First-principles data

formula  functional  remark  result
ScSi (001) (Cmcm) on a Cu2GeTe3 (010) (Imm2) substrate  r²SCAN+rVV10  -  work of separation 1.32 J/m²; shortest distance across 2.23 Å; contact potential -1.04 eV
BaWO4 (001) (I4_1/a) on a MoSe2 (0001) (P6_3/mmc) substrate  r²SCAN+rVV10  -  work of separation 0.298 J/m²; shortest distance across 3.12 Å; interface dipole -0.0172 eV
BP (110) (F-43m) on a Ga2Te5 (101) (I4/m) substrate  r²SCAN+rVV10  -  work of separation 1.08 J/m²; shortest distance across 2.11 Å; interface dipole 0.471 eV
AlGaAs2 (112) (P-4m2) [zincblende (110)] on an ErAuSn (110) (F-43m) substrate  r²SCAN+rVV10  -  work of separation 1.46 J/m²; shortest distance across 2.58 Å; interface dipole 0.496 eV
ZrO2 (110) (Fm-3m) on a RbMnF3 (110) (Pm-3m) substrate  r²SCAN+rVV10  -  work of separation 1.43 J/m²; shortest distance across 1.97 Å; interface dipole -0.875 eV
MoS2 (0001) (P6_3/mmc) on a TiO2 (101) (P4_2/mnm) substrate  r²SCAN+rVV10  -  work of separation 0.376 J/m²; shortest distance across 2.97 Å; interface dipole -0.172 eV
HgCdO2 (100) (C2/m) on a GaN (10-10) (P6_3mc) substrate  r²SCAN+rVV10  -  work of separation 0.980 J/m²; shortest distance across 1.47 Å; interface dipole 0.543 eV
Li (100) (Im-3m) on a Ti3Ge (110) (I-4) substrate  r²SCAN+rVV10  -  work of separation 1.66 J/m²; shortest distance across 2.47 Å; contact potential -0.723 eV
ThO2 (111) (Fm-3m) on an AlP (111)A (F-43m) substrate, lattice match 2  r²SCAN+rVV10  -  work of separation 1.82 J/m²; shortest distance across 1.85 Å; interface dipole -1.48 eV
La2O3 (0001) (P-3m1) on a Sm2O2Te (101) (I4/mmm) substrate, lattice match 2  r²SCAN+rVV10  -  work of separation 0.959 J/m²; shortest distance across 2.30 Å; interface dipole 0.736 eV
Pd (110) (Fm-3m) on a Bi2O2Se (103) (I4/mmm) substrate  r²SCAN+rVV10  this method failed a lab check: work of separation  work of separation 1.97 J/m²
ScNi2 (111) (Fd-3m) on an Au (111) (Fm-3m) substrate  r²SCAN+rVV10  -  work of separation 3.55 J/m²; shortest distance across 2.67 Å; contact potential -1.51 eV
NdBO3 (101) (Pnma) on a HfO2 (100) (Pca2_1) substrate  r²SCAN+rVV10  -  work of separation 1.56 J/m²; shortest distance across 1.57 Å; interface dipole -1.18 eV
ZrO2 (110) (Fm-3m) on a CuCl (100) (F-43m) substrate, lattice match 2  r²SCAN+rVV10  -  work of separation 0.711 J/m²; shortest distance across 1.87 Å; interface dipole -2.14 eV
W (110) (Im-3m) on a SrBi2Ta2O9 (100) (Cmc2_1) substrate  r²SCAN+rVV10  this method failed a lab check: work of separation  work of separation 3.19 J/m²
ZnSe2 (110) (Pa-3) on a CuInSe2 (101) (I-42d) substrate  r²SCAN+rVV10  -  work of separation 0.717 J/m²; shortest distance across 2.34 Å; interface dipole 0.151 eV
ZrB12 (110) (Fm-3m) on a ZrO2 (110) (Fm-3m) substrate  r²SCAN+rVV10  this method failed a lab check: work of separation  work of separation 2.88 J/m²
P6/mmm YSi2(10-11) on I4/mmm Bi2O2Te(101)  r²SCAN+rVV10  this method failed a lab check: work of separation  work of separation 0.765 J/m²
Pm-3m VTc(110) on I-42d AgGaSe2(101), fit 2  r²SCAN+rVV10  this method failed a lab check: work of separation  work of separation 2.25 J/m²
interface between Ag (001) and ZrO2-ended BaZrO3 (001)  r²SCAN+rVV10  this method failed a lab check: a work of adhesion's change between two substrates  work of separation 0.880 J/m²; work of adhesion (at most twice the metal's surface energy) 0.883 J/m²; contact angle 109 degrees
Hf3AlN (021) (Cmcm) on a Lu2Si2O7 (110) (C2/m) substrate  r²SCAN+rVV10  this method failed a lab check: work of separation  work of separation 1.61 J/m²
NdSe (100) (Fm-3m) on a TiSe2 (0001) (P-3m1) substrate  r²SCAN+rVV10  -  work of separation 1.56 J/m²; shortest distance across 2.88 Å; contact potential -2.99 eV
CaIn2P2 (0001) (P6_3/mmc) on a Li2CN2 (101) (I4/mmm) substrate  r²SCAN+rVV10  -  work of separation 0.622 J/m²; shortest distance across 2.30 Å; interface dipole 2.25 eV
RbAlF4 (100) (P4/mbm) on a LuVO4 (110) (I4_1/amd) substrate  r²SCAN+rVV10  -  work of separation 0.921 J/m²; shortest distance across 1.89 Å; interface dipole -1.32 eV